Th₂Pd (I4/mcm) by r2SCAN -> ħω_p (r²SCAN) 3.85 eV, line resistivity at 8 nm linewidth and 300 K (square cross-section, r2SCAN) 64.3 μΩ-cm, Ziman resistivity ρ_e-ph at T = 77 K (r²SCAN) 11.49 μΩ-cm, temperature coefficient of the phonon-limited resistivity at 300 K in r2SCAN 0.34 % per K, Drude momentum relaxation time at T = 300 K calculated with r²SCAN 6.5 fs, r2SCAN electrical resistivity anisotropy ratio (max/min) 1.06
D03 LaMg₃ by r2SCAN -> ħω_p (r²SCAN) 4.15 eV, line resistivity at 8 nm linewidth and 300 K (square cross-section, r2SCAN) 39.1 μΩ-cm, Ziman resistivity ρ_e-ph at T = 77 K (r²SCAN) 3.51 μΩ-cm, temperature coefficient of the phonon-limited resistivity at 300 K in r2SCAN 0.36 % per K, Drude momentum relaxation time at T = 300 K calculated with r²SCAN 14.1 fs, r2SCAN electrical resistivity anisotropy ratio (max/min) 1